DFT results

ordered K<sub>0.5</sub>Rb<sub>0.5</sub>O (Imm2, orthorhombic) was studied in r2SCAN, where its formation energy equals -1.18 eV/atom. AuCs<sub>3</sub>I<sub>2</sub> (I4/mmm, tetragonal) was studied in rev-vdW-DF2, where its electron effective mass equals 0.55 m_e. ordered Si<sub>0.5</sub>Ge<sub>0.5</sub> (Imm2, orthorhombic) (under 1 GPa pressure) was studied in r2SCAN, where its theoretical band gap equals 0.22 eV. Measurements on Si0.5Ge0.5 (alloy, amorphous) find an optical gap of 1.45 eV (film, hydrogenated a-Si,Ge:H, about 50 at.% Ge, glow discharge, Tauc plot). AlNi<sub>4</sub>Rh<sub>2</sub>Ge<sub>5</sub> (I4/mmm, tetragonal) was studied in r2SCAN, where its formation energy equals -0.18 eV/atom.